{"compound": "alpha-molybdenum monoboride", "system": "r2SCAN structure", "method": "r²SCAN + Boltzmann transport with a constant mean free path", "remark": "this method missed its lab check", "apparent carrier density 1/(e·abs(⟨RH⟩)) at 295 K [×10²² cm⁻³]": 5.43, "ratio of Hall mobility to mean free path (in nm) at 295 K [cm2/V·s]": 1.11}
{"compound": "wurtzite AlN", "space_group": "P63mc", "system": "Sb on N's site, in its lowest form at each charge", "method": "DD-r²SCAN", "remark": "not checked against measurements", "relaxation volume ΔV_rel of the 0 charge state [Å³]": 24.0, "slope of the defect formation energy versus biaxial strain in the (001) plane (tensile positive) for charge state 0 [meV/%]": -512, "formation energy change per unit tensile strain under [100] uniaxial stress, defect charge 0 [meV/%]": -182}
{"compound": "polar orthorhombic (Pca21) ZrO2 with La on 12.5% of the cation sites and F on 6.25% of the anion sites", "system": "stress-free, one quasi-random Zr28La4O60F4 cell", "method": "GGA-PBEsol", "remark": "not checked against measurements", "calculated energy band gap (counting any defect levels) [eV]": 3.81}
{"compound": "4-layer stack of MoSi2N4 in AbBcBbA BcCaCcB AbBcBbA BcCaCcB stacking", "system": "sites lettered from the bottom, anions in capitals", "method": "r²SCAN+rVV10", "lattice constant (fixed at the monolayer value) [angstrom]": 2.891}
{"compound": "H₃PO₄-assisted hydrolysis of the Si–N bond in the silicon nitride cluster model Si(OH)₃-N(SiH₃)₂ in aqueous solution", "system": "3 further explicit waters, etchant at 1 mol/L, associative path", "method": "ωB97M-V/SMD//B3LYP-D4", "remark": "this method missed its lab check", "Eel(product complex) − Eel(separated reactants) [kJ mol⁻¹]": -67.6}
{"compound": "gaseous NiCl2(thf)⁻", "system": "doublet, anion of: dichloro(tetrahydrofuran)nickel", "method": "ωB97X-D3(BJ)", "ZPVE [eV]": 3.305}
{"compound": "SiHBr* → SiBr* + H* on the Si-terminated tetragonal MoSi₂(112) surface", "method": "rev-vdW-DF2", "remark": "not checked against measurements; the surface itself rearranges", "reaction energy with each species adsorbed separately [eV]": -0.16}
{"compound": "α-alumina", "system": "In-for-Al substitution (InAl), neutral, 1e20 defects/cm³", "method": "r²SCAN + T-matrix and Boltzmann transport", "remark": "this method missed its lab check", "κL (⊥ c, 300 K) [W/m-K]": 28.9, "lattice contribution to the thermal conductivity in the c direction at 300 K [W/m-K]": 29.5}